Calculated properties

ordered Sn0.5Ge0.5 (space group Pmma, orthorhombic), (001) surface plane, 6.2 Å thick hydrogen-passivated film by optPBE-vdW → conduction band minimum below the vacuum level 4.51 eV
GaSb, (100) surface slab, t ≈ 14 Å, outermost Sb atoms replaced with Bi by vdW-DF3-opt1 → density of states N(E) averaged over approximately EF ± 0.2 eV 0.444 states/eV per atom
SnGe5Si8 (space group Imm2) by GW (G0W0@r²SCAN) → calculated max. energy gap near EF 0.542 eV, calculated HOMO-LUMO energy gap ΔEHL 0.542 eV
SnZrBr6 (space group C2/m) by MGGAC → calculated band gap 2.12 eV
CdZn3SeTe3 (space group Cm) by MACE-MPA-0+D3(BJ) (machine-learned potential) → cell volume per atom 28.6 A^3/atom
BiAg4Sb (space group F-43m, cubic), Sn_Bi center, 1 out of 4 by DFT-HSE06 (remark: doubtful) → density of states N(E) averaged over approximately EF ± 0.4 eV 0.337 states/eV per atom
Sc2RhPd (space group P4/mmm), (110) surface, 4.5 Å film by DFT-r2SCAN → work function φ 3.57 eV
V-phase AlSc2Si2 by DFT-r2SCAN → unit-cell edge length a 6.574 angstrom, unit-cell parameter c 4.010 angstrom, theoretical density 3.316 g/cm³, average nearest-neighbour interatomic distance 2.546 angstrom, closest atom–atom distance 2.347 angstrom
Ga2In2AgLi2NaS8 (space group C2, monoclinic) by DFT-PBEsol → mean Na–neighbor distance (4 nearest neighbors) 2.632 angstrom, mean Ag–neighbor distance (4 nearest neighbors) 2.521 angstrom
MnCu2In (space group Fm-3m) by DFT-r2SCAN → total magnetic moment per atom 1.00 Bohr magnetons per atom [experimental value: saturation moment per atom 0.988 μB (Heusler, 0 K)]
Sc2C (space group P-3m1, trigonal) by MS-PBEl (remark: doubtful: it includes the strain energy of another functional's geometry) → ΔEf -0.46 eV per atom
wolframite-type InVO4 (space group P2/c), Hg substituting for In, 1 in 4 by r²SCANh (remark: doubtful: a hybrid seldom loses a moment, so this one has probably kept a false state from its start) → calculated max. energy gap near EF 2.130 eV, calculated HOMO-LUMO energy gap ΔEHL 0.000 eV, total magnetic moment per cell 0.000 μ_B, maximum local spin moment 0.000 μ_B
AuTaHf (space group P4/nmm, tetragonal), (100) surface plane, d_slab = 6.9 Å by DFT-HSE06 → density of states N(E) averaged over approximately EF ± 0.2 eV 0.729 states/eV per atom
Sn3TiS6Te2 (space group P3m1, trigonal), Cl_S center (site 3 of 6), 1 out of 24 by r²SCAN+D3(BJ)-ATM → substitutional energy -0.04 eV
Si3Ge2C (space group Cmc2_1, orthorhombic) by DFT-PBEsol → GH 76.79 GPa, VRH Young's modulus 187.7 GPa, mixing energy relative to SiC and SiGe in the P63mc structure 143.3 meV per atom, ν_VRH 0.222, estimated Vickers hardness (empirical correlation) 11.60 GPa, polycrystalline P-wave velocity 7.350 km/s
AlZnCu6 (space group P-6m2, hexagonal), neutral Zn_Cu center (site 2 of 2), 24-site supercell, all Δμ = 0 relative to the elemental phases by PET-OMAD-S (machine-learned potential) → defect formation energy -0.05 eV
Ni2ZrSi2 (space group I4/mmm, tetragonal), Sb_Si center, 1 out of 10 by PET-OMAD-S (machine-learned potential) → substitutional energy 1.72 eV
Ba2MgPd4Sb3 (space group P-4m2), neutral Pd-on-Sb antisite (4-fold site), 30-atom cell, from the pure elements by DFT-r2SCAN → defect formation energy 2.11 eV
PtNaCsAs2 (space group Cmcm, orthorhombic), (100) surface plane, d_slab = 10.2 Å by r²SCAN+D3(BJ) → conduction band minimum below the vacuum level 1.55 eV
CdPb2Se2Te (space group P-3m1, trigonal), neutral Te_Pb center, 24-site supercell, all Δμ = 0 relative to the elemental phases by BEEF-vdW → defect formation energy 1.53 eV
ordered TlBr0.8I0.2 (space group C2/m, monoclinic), (100) surface plane, d_slab = 6.8 Å by DFT-HSE06 → conduction band minimum below the vacuum level 2.89 eV
Ti2GeO6 (space group P4_2/mnm, tetragonal) by DFT-HSE06 → ΔEf -2.67 eV per atom
AlGa2PAs2 (space group C2, monoclinic), Ge_Ga center (next to 3 As and 1 P), 1 out of 12 by DFT-PBEsol (remark: doubtful) → substitutional energy 1.29 eV
Ga4Ti8CN3 (space group P-3m1, trigonal) by DFT-HSE06 → density of states N(E) averaged over approximately EF ± 0.4 eV 0.292 states/eV per atom